DFT results

With vdW-DF2, we obtain for V<sub>4</sub>CrMo<sub>4</sub> in C2/m a calculated bandgap of 0.00 eV.

Calculations on Nb<sub>Fe</sub><sup>0</sup> in Nb<sub>4</sub>FeP in P4/mcc (24-atom cell) with DFT (r2SCAN) yield a density of states N(E) averaged over approximately E<sub>F</sub> ± 0.4 eV of 0.935 states/eV per atom.

With DFT (LDA), we obtain for CdHgMg<sub>4</sub>S<sub>4</sub>Se<sub>2</sub> in Pm (remark: doubtful: it includes the strain energy of another functional's geometry) an enthalpy of formation of -1.10 eV atom⁻¹.

With DFT-PBEsol, we obtain for N<sub>As</sub> (site 2 of 3) in ordered InAs<sub>0.875</sub>Sb<sub>0.125</sub> in R3 (1 in 14) an energy of substitution of 1.20 eV.

Calculations on the (110) surface of NaLi2AsO4 in Pmn21 (8.4 Å film) with r2SCAN+rVV10 yield a calculated bandgap of 4.76 eV.

Calculations on Ag<sub>Al</sub> (site 3 of 3) in RuAl<sub>6</sub> in Cmcm (1 in 24) with DFT-PBEsol yield a density of states N(E) averaged over approximately E<sub>F</sub> ± 0.4 eV of 0.273 states/eV per atom.

With rVV10, we obtain for Zr<sub>i</sub><sup>0</sup> in ZrSnS<sub>3</sub>Se in Pmn2<sub>1</sub> (24-atom cell) (remark: doubtful) a net spin magnetisation per cell of 0.357 Bohr magnetons and a max. atomic spin moment m<sub>s</sub> of 0.042 Bohr magnetons.

With optB88-vdW, we obtain for As<sub>i</sub><sup>0</sup> in As in P-3m1 (36-atom cell, from the pure elements) (remark: doubtful: it includes the strain energy of another functional's geometry) a ΔE<sub>f</sub> of 2.25 eV.

With optPBE-vdW, we obtain for the (010) surface of CaMg5Sn6 in C2/m (21.5 Å film) (remark: doubtful: it includes the strain energy of another functional's geometry) a specific surface energy of 0.54 J/m2.

Calculations on a neutral Te-on-Se antisite (site 1 of 4) in Mn3Se4Te2 in P3m1 (36-atom cell) with r2SCAN+rVV10 yield a density of states N(E) averaged over approximately E<sub>F</sub> ± 0.4 eV of 0.361 states/eV per atom, a spin polarization ratio near the Fermi energy of 69.15 %, a net spin magnetisation per cell of 36.89 Bohr magnetons and a max. atomic spin moment m<sub>s</sub> of 3.597 Bohr magnetons.

With DFT-PBEsol, we obtain for Ti<sub>3</sub>MoAlCo in Amm2 a net spin moment of 0.03 μB per atom.

With DFT-PBEsol, we obtain for Rb<sub>3</sub>MoSe<sub>4</sub> in I-43m a net spin moment of 0.11 μB per atom.

With r2SCAN+rVV10, we obtain for the IrRh<sub>2</sub>NiAl<sub>4</sub> (10-10) surface in R-3m (4.8 Å film) a WF of 4.77 eV.

Calculations on Sn3GeSi2N8 in R3m with GW (G0W0@r2SCAN) yield a calculated largest gap near E<sub>F</sub> of 2.363 eV and a calculated electronic gap between occupied and empty levels of 2.363 eV.

With hybrid DFT (HSE06), we obtain for the Ca<sub>2</sub>LaAg<sub>2</sub>Ge<sub>2</sub> (11-20) surface in R-3m (4.6 Å film) (remark: doubtful: it includes the strain energy of another functional's geometry) a specific surface energy of 0.70 J/m2.

With DFT-PBEsol, we obtain for the Y<sub>2</sub>Rh<sub>2</sub>Zn (100) surface in C2/c (4.8 Å film) a density of states N(E) averaged over approximately E<sub>F</sub> ± 0.2 eV of 0.671 states/eV per atom.

With PET-OMAD-S (machine-learned potential), we obtain for TaVMo in Imma a volume of 15.6 Å^3/atom.

With DFT (LDA), we obtain for the TiSnSb (100) surface in Fddd (8.2 Å film) (remark: doubtful: it includes the strain energy of another functional's geometry) a specific surface energy of 1.36 J/m2.

Calculations on He<sub>i</sub><sup>0</sup> in CuSeO<sub>4</sub> in C2/c (36-atom cell) with DFT-PBEsol yield a net spin magnetisation per cell of 6 Bohr magnetons and a max. atomic spin moment m<sub>s</sub> of 0.615 Bohr magnetons.

Calculations on v<sub>V</sub><sup>0</sup> in V<sub>2</sub>Ni<sub>13</sub> in P-1 (30-atom cell, Ni-rich) with DFT (LDA) (remark: doubtful: it includes the strain energy of another functional's geometry) yield a ΔE<sub>f</sub> of 2.67 eV.

With DFT (r2SCAN), we obtain for the Mg<sub>6</sub>Ga<sub>5</sub>Al (001) surface in Immm (6.4 Å film) (remark: doubtful) a density of states N(E) averaged over approximately E<sub>F</sub> ± 0.2 eV of 0.312 states/eV per atom.

With DFT (r2SCAN), we obtain for Sr<sub>2</sub>CoVO<sub>6</sub> in Fm-3m an arithmetic mean of the Voigt and Reuss shear moduli of 113.6 GPa, a VRH Young's modulus of 285.2 GPa, a C11 of 319.4 GPa, a C12 of 131.3 GPa, a C44 of 128.9 GPa and a VRH Poisson's ratio of 0.255.

Calculations on the Hf<sub>2</sub>Zn (100) surface in I4/mmm (9.6 Å film) with r2SCAN+SOC (remark: doubtful: it includes the strain energy of another functional's geometry) yield a specific surface energy of 2.10 J/m2.

Calculations on the MgPb<sub>4</sub>Se<sub>5</sub> (100) surface in C2/m (12.2 Å film) with hybrid DFT (HSE06) yield a calculated direct band gap of 1.564 eV.